Calculated properties

amorphous In-Zn oxide (In:Zn = 1:3), H atom (neighbours Zn at 1.59 Å (which has 3 O), Zn at 1.72 Å (3 O); nearest O at 2.42 and 2.46 Å) at interstitial H (charge -1; as H on metal; nearest metals Zn at 1.6 Å, Zn at 1.7 Å, In at 3.0 Å, Zn at 3.0 Å and In at 3.1 Å) by LAK on r2SCAN geometries (remark: such values missed their lab check, which had only other elements; a learned potential made the glass; the structure isn't a minimum in HSE06; usually not the lowest form at this charge; the sign means little, as η is near 1) → ²H quadrupole coupling C_Q (eQV_zz/h) 0.050 MHz, quadrupolar asymmetry 0.92
amorphous oxide of In and Zn in the atomic ratio 1:2, H atom (neighbours Zn at 1.63 Å (which has 4 O), Zn at 1.71 Å (3 O); nearest O at 2.51 and 2.55 Å) at interstitial H (charge -1; as H on metal; nearest metals Zn at 1.6 Å, Zn at 1.7 Å, In at 2.8 Å, Zn at 2.8 Å and Zn at 3.3 Å) by LAK on r2SCAN geometries (remark: such values missed their lab check, which had only other elements; a learned potential made the glass; usually not the lowest form at this charge) → ²H quadrupole coupling C_Q (eQV_zz/h) 0.046 MHz, quadrupolar asymmetry 0.80
amorphous oxide of In and Zn in the atomic ratio 1:1, H atom (neighbours Zn at 1.62 Å (which has 3 O), Zn at 1.85 Å (4 O); nearest O at 2.73 and 2.84 Å) at an O vacancy holding one H (charge -1; as H on metal; the missing O was bonded to 1 In and 2 Zn; nearest metals Zn at 1.7 Å, Zn at 1.9 Å, In at 2.1 Å, Zn at 3.3 Å and Zn at 3.5 Å) by r2SCAN (remark: such values missed their lab check, which had only other elements; a learned potential made the glass; it may ionize in a larger cell; metals trap two of the electrons, and in HSE06 such forms are almost never as stable as charge +1) → ²H quadrupole coupling C_Q (eQV_zz/h) 0.062 MHz, quadrupolar asymmetry 0.18
amorphous oxide of Ga and Zn in the atomic ratio 1:1, H atom (neighbours Zn at 1.57 Å (which has 3 O), Zn at 1.73 Å (4 O); nearest O at 2.55 and 2.67 Å) at an O vacancy holding one H (charge -1; as H on metal; the missing O was bonded to 1 Ga and 2 Zn; nearest metals Zn at 1.5 Å, Zn at 2.1 Å, Ga at 2.7 Å, Ga at 2.9 Å and Ga at 3.4 Å) by HSE06 on r2SCAN geometries (remark: such values missed their lab check, which had only other elements; a learned potential made the glass; metals trap two of the electrons) → ²H quadrupole coupling C_Q (eQV_zz/h) 0.084 MHz, quadrupolar asymmetry 0.28
amorphous In-Ga-Zn oxide (In:Ga:Zn = 3:1:2), H atom (neighbours Zn at 1.62 Å (which has 3 O), In at 2.07 Å (5 O); nearest O at 2.64 and 2.76 Å) at an O vacancy holding one H (charge -1; as H on metal; the missing O was bonded to 1 In, 1 Ga and 2 Zn; nearest metals Ga at 2.0 Å, Zn at 2.1 Å, Zn at 2.1 Å, In at 2.5 Å and Ga at 3.3 Å) by r2SCAN (remark: such values missed their lab check, which had only other elements; a learned potential made the glass; it may ionize in a larger cell; metals trap two of the electrons, and in HSE06 such forms are almost never as stable as charge +1) → ²H quadrupole coupling C_Q (eQV_zz/h) 0.067 MHz, quadrupolar asymmetry 0.15
amorphous oxide of In and Zn in the atomic ratio 1:5, H atom (of a hydroxyl; nearest O at 0.999 and 1.71 Å; its O has Zn at 2.01 Å (which has 4 O), Zn at 2.06 Å (4 O), In at 2.17 Å (5 O)) at an O vacancy holding two H (charge +2; as one H on metal and a hydroxyl; the missing O was bonded to 4 Zn; nearest metals Zn at 1.9 Å, Zn at 2.0 Å, Zn at 2.2 Å, Zn at 2.4 Å and Zn at 2.7 Å) by HSE06 on r2SCAN geometries (remark: such values missed their lab check, which had only other elements; a learned potential made the glass) → ²H quadrupole coupling C_Q (eQV_zz/h) 0.195 MHz, quadrupolar asymmetry 0.04
In-Ga-Zn oxide (amorphous, 1:4:1 metal atomic ratio), H atom (neighbours Zn at 1.64 Å (which has 3 O), Ga at 1.83 Å (5 O); nearest O at 2.48 and 2.50 Å) at interstitial H (charge -1; as H on metal; nearest metals Zn at 1.6 Å, Ga at 1.8 Å, Ga at 2.4 Å, Ga at 2.8 Å and Ga at 2.9 Å) by r2SCAN (remark: such values missed their lab check, which had only other elements; a learned potential made the glass; usually not the lowest form at this charge; includes a lasting rearrangement of the glass) → ²H quadrupole coupling C_Q (eQV_zz/h) 0.047 MHz, quadrupolar asymmetry 0.68
amorphous In-Zn oxide (In:Zn = 5:1), H atom (neighbours In at 1.83 Å (which has 5 O), In at 2.27 Å (5 O), In at 2.40 Å (5 O); nearest O at 2.70 and 2.81 Å) at interstitial H (charge -1; as H on metal; nearest metals In at 1.8 Å, In at 2.3 Å, In at 2.4 Å, In at 3.6 Å and In at 3.7 Å) by r2SCAN (remark: such values missed their lab check, which had only other elements; a learned potential made the glass; usually not the lowest form at this charge; includes a lasting rearrangement of the glass) → ²H quadrupole coupling C_Q (eQV_zz/h) 0.046 MHz, quadrupolar asymmetry 0.45
amorphous In-Ga-Zn oxide (In:Ga:Zn = 4:1:1), H atom (neighbours In at 1.72 Å (which has 5 O); nearest O at 2.35 and 2.82 Å) at an O vacancy with one H 3.2 Å away (charge -1; as H on metal; the missing O was bonded to 2 In, 1 Ga and 1 Zn; the metals nearest to the vacant site are Ga at 1.5 Å, In at 1.9 Å, In at 2.1 Å, Ga at 3.7 Å and In at 3.8 Å) by HSE06 on r2SCAN geometries (remark: such values missed their lab check, which had only other elements; a learned potential made the glass; it may ionize in a larger cell; metals trap two of the electrons, and in HSE06 such forms are almost never as stable as charge +1; includes a lasting rearrangement of the glass) → ²H quadrupole coupling C_Q (eQV_zz/h) 0.066 MHz, quadrupolar asymmetry 0.03
amorphous InGaZnO4 (cooled at 3 K/ps), H atom (neighbours Zn at 1.75 Å (which has 3 O), In at 1.77 Å (4 O), Zn at 1.91 Å (4 O); nearest O at 2.44 and 2.64 Å) at an O vacancy holding one H (charge -1; as H on metal; the missing O was bonded to 1 In, 1 Ga and 2 Zn; nearest metals Zn at 1.3 Å, Ga at 1.9 Å, Zn at 1.9 Å, In at 2.6 Å and Ga at 3.2 Å) by LAK on r2SCAN geometries (remark: such values missed their lab check, which had only other elements; a learned potential made the glass; it may ionize in a larger cell; metals trap two of the electrons, and in HSE06 such forms are almost never as stable as charge +1) → ²H quadrupole coupling C_Q (eQV_zz/h) 0.055 MHz, quadrupolar asymmetry 0.61
amorphous oxide of In and Ga in the atomic ratio 1:1, H atom (neighbours In at 1.73 Å (which has 4 O); nearest O at 2.60 and 2.72 Å) at an O vacancy holding two H (charge 0; as two H on metals; the missing O was bonded to 2 In and 1 Ga; nearest metals Ga at 1.7 Å, In at 2.2 Å, In at 2.2 Å, In at 3.6 Å and Ga at 3.7 Å) by HSE06 on r2SCAN geometries (remark: such values missed their lab check, which had only other elements; a learned potential made the glass) → ²H quadrupole coupling C_Q (eQV_zz/h) 0.060 MHz, quadrupolar asymmetry 0.14
amorphous oxide of In and Ga in the atomic ratio 2:1, H atom (neighbours In at 1.94 Å (which has 5 O), In at 1.97 Å (5 O); nearest O at 2.60 and 2.70 Å) at an O vacancy holding two H (charge +2; as one H on metal and a hydroxyl; the missing O was bonded to 4 In; nearest metals In at 2.1 Å, In at 2.2 Å, In at 2.5 Å, In at 2.6 Å and Ga at 3.6 Å) by HSE06 on r2SCAN geometries (remark: such values missed their lab check, which had only other elements; a learned potential made the glass) → ²H quadrupole coupling C_Q (eQV_zz/h) -0.032 MHz, quadrupolar asymmetry 0.87
Ga2O3 (amorphous), H atom (neighbours Ga at 1.51 Å (which has 3 O); nearest O at 2.25 and 2.46 Å) at interstitial H (charge -1; as H on metal; nearest metals Ga at 1.5 Å, Ga at 2.4 Å, Ga at 3.1 Å, Ga at 3.2 Å and Ga at 3.3 Å) by LAK on r2SCAN geometries (remark: such values missed their lab check, which had only other elements; a learned potential made the glass; usually not the lowest form at this charge) → ²H quadrupole coupling C_Q (eQV_zz/h) 0.103 MHz, quadrupolar asymmetry 0.02
amorphous oxide of In and Zn in the atomic ratio 2:1, H atom (of a hydroxyl; nearest O at 0.970 and 2.41 Å; its O has In at 2.21 Å (which has 6 O), In at 2.30 Å (5 O), In at 2.37 Å (6 O)) at interstitial H (charge +1; as a hydroxyl; nearest metals In at 2.6 Å, In at 2.6 Å, In at 2.9 Å, In at 3.4 Å and In at 3.5 Å) by HSE06 on r2SCAN geometries (remark: such values missed their lab check, which had only other elements; a learned potential made the glass) → ²H quadrupole coupling C_Q (eQV_zz/h) 0.293 MHz, quadrupolar asymmetry 0.06
In-Ga-Zn oxide (amorphous, 2:1:2 metal atomic ratio), H atom (neighbours In at 1.75 Å (which has 5 O); nearest O at 2.57 and 2.79 Å) at an O vacancy holding two H (charge +2; as one H on metal and a hydroxyl; the missing O was bonded to 2 In and 1 Zn; nearest metals In at 1.8 Å, Zn at 2.5 Å, Zn at 2.7 Å, In at 2.8 Å and Zn at 3.2 Å) by r2SCAN (remark: such values missed their lab check, which had only other elements; a learned potential made the glass; the structure isn't a minimum in HSE06; includes a lasting rearrangement of the glass) → ²H quadrupole coupling C_Q (eQV_zz/h) 0.055 MHz, quadrupolar asymmetry 0.14
amorphous In-Ga-Zn oxide (In:Ga:Zn = 5:1:6), H atom (neighbours In at 1.77 Å (which has 5 O), In at 1.90 Å (5 O); nearest O at 2.20 and 2.55 Å) at interstitial H (charge -1; as H on metal; nearest metals In at 1.8 Å, In at 1.9 Å, In at 2.8 Å, Ga at 3.1 Å and In at 3.5 Å) by HSE06 on r2SCAN geometries (remark: such values missed their lab check, which had only other elements; a learned potential made the glass; usually not the lowest form at this charge; includes a lasting rearrangement of the glass) → ²H quadrupole coupling C_Q (eQV_zz/h) 0.068 MHz, quadrupolar asymmetry 0.30
amorphous oxide of In and Ga in the atomic ratio 1:2, H atom (neighbours Ga at 1.63 Å (which has 3 O), In at 1.87 Å (4 O); nearest O at 2.48 and 2.66 Å) at interstitial H (charge -1; as H on metal; nearest metals Ga at 1.6 Å, In at 1.9 Å, Ga at 2.9 Å, Ga at 3.3 Å and In at 3.6 Å) by HSE06 on r2SCAN geometries (remark: such values missed their lab check, which had only other elements; a learned potential made the glass; usually not the lowest form at this charge) → ²H quadrupole coupling C_Q (eQV_zz/h) 0.077 MHz, quadrupolar asymmetry 0.39
amorphous oxide of Ga and Zn in the atomic ratio 5:1, H atom (of a hydroxyl; nearest O at 1.001 and 1.61 Å; its O has Ga at 1.89 Å (which has 5 O), Ga at 1.89 Å (4 O)) at interstitial H (charge -1; as a hydroxyl; nearest metals Ga at 2.4 Å, Ga at 2.5 Å, Ga at 2.5 Å, Ga at 2.6 Å and Zn at 2.6 Å) by LAK on r2SCAN geometries (remark: such values missed their lab check, which had only other elements; a learned potential made the glass; metals trap two of the electrons; includes a lasting rearrangement of the glass) → ²H quadrupole coupling C_Q (eQV_zz/h) 0.181 MHz, quadrupolar asymmetry 0.17
In-Ga-Zn oxide (amorphous, 1:1:2 metal atomic ratio), H atom (neighbours Zn at 1.58 Å (which has 3 O), Ga at 1.72 Å (4 O); nearest O at 2.54 and 2.57 Å) at an O vacancy holding one H (charge -1; as H on metal; the missing O was bonded to 1 In, 1 Ga and 2 Zn; nearest metals In at 1.7 Å, Zn at 2.1 Å, Zn at 2.2 Å, Ga at 2.6 Å and Ga at 3.5 Å) by HSE06 on r2SCAN geometries (remark: such values missed their lab check, which had only other elements; a learned potential made the glass; metals trap two of the electrons, and in HSE06 such forms are almost never as stable as charge +1) → ²H quadrupole coupling C_Q (eQV_zz/h) 0.101 MHz, quadrupolar asymmetry 0.15
amorphous In-Ga oxide (In:Ga = 3:1), H atom (of a hydroxyl; nearest O at 0.979 and 1.98 Å; its O has In at 2.16 Å (which has 5 O), In at 2.36 Å (7 O), In at 2.47 Å (6 O)) at interstitial H (charge +1; as a hydroxyl; nearest metals In at 2.7 Å, In at 2.7 Å, In at 2.8 Å, In at 2.9 Å and In at 3.0 Å) by LAK on r2SCAN geometries (remark: such values missed their lab check, which had only other elements; a learned potential made the glass; includes a lasting rearrangement of the glass) → ²H quadrupole coupling C_Q (eQV_zz/h) 0.251 MHz, quadrupolar asymmetry 0.05
In-Ga-Zn oxide (amorphous, 5:1:3 metal atomic ratio), H atom (neighbours Zn at 1.66 Å (which has 3 O), Zn at 1.77 Å (4 O); nearest O at 2.76 and 2.82 Å) at an O vacancy holding one H (charge -1; as H on metal; the missing O was bonded to 2 In and 2 Zn; nearest metals Zn at 1.7 Å, Zn at 2.0 Å, In at 2.3 Å, In at 2.4 Å and Ga at 3.5 Å) by r2SCAN (remark: such values missed their lab check, which had only other elements; a learned potential made the glass; it may ionize in a larger cell; metals trap two of the electrons, and in HSE06 such forms are almost never as stable as charge +1) → ²H quadrupole coupling C_Q (eQV_zz/h) 0.060 MHz, quadrupolar asymmetry 0.35
In-Ga-Zn oxide (amorphous, 2:3:1 metal atomic ratio), H atom (neighbours Zn at 1.70 Å (which has 3 O), In at 1.91 Å (3 O); nearest O at 2.44 and 2.51 Å) at an O vacancy holding one H (charge -1; as H on metal; the missing O was bonded to 2 In, 1 Ga and 1 Zn; nearest metals In at 1.7 Å, Zn at 2.2 Å, Ga at 2.3 Å, In at 3.1 Å and Ga at 3.4 Å) by HSE06 on r2SCAN geometries (remark: such values missed their lab check, which had only other elements; a learned potential made the glass; it may ionize in a larger cell; metals trap two of the electrons, and in HSE06 such forms are almost never as stable as charge +1; the sign means little, as η is near 1) → ²H quadrupole coupling C_Q (eQV_zz/h) 0.038 MHz, quadrupolar asymmetry 0.96
amorphous In-Ga-Zn oxide (In:Ga:Zn = 1:3:2), H atom (neighbours Ga at 1.88 Å (which has 5 O), In at 1.89 Å (5 O), Zn at 1.96 Å (4 O); nearest O at 2.33 and 2.44 Å) at interstitial H (charge -1; as H on metal; nearest metals In at 1.9 Å, Ga at 1.9 Å, Zn at 2.0 Å, Ga at 3.1 Å and Ga at 3.3 Å) by r2SCAN (remark: such values missed their lab check, which had only other elements; a learned potential made the glass; usually not the lowest form at this charge) → ²H quadrupole coupling C_Q (eQV_zz/h) -0.040 MHz, quadrupolar asymmetry 0.69
In-Ga-Zn oxide (amorphous, 3:2:1 metal atomic ratio), H atom (neighbours Ga at 1.67 Å (which has 3 O), Ga at 1.68 Å (3 O); nearest O at 2.62 and 2.64 Å) at an O vacancy holding one H (charge -1; as H on metal; the missing O was bonded to 2 In and 2 Ga; nearest metals Ga at 1.7 Å, Ga at 1.9 Å, In at 2.9 Å, In at 3.4 Å and In at 3.4 Å) by HSE06 on r2SCAN geometries (remark: such values missed their lab check, which had only other elements; a learned potential made the glass; it may ionize in a larger cell; metals trap two of the electrons, and in HSE06 such forms are almost never as stable as charge +1; includes a lasting rearrangement of the glass) → ²H quadrupole coupling C_Q (eQV_zz/h) 0.069 MHz, quadrupolar asymmetry 0.55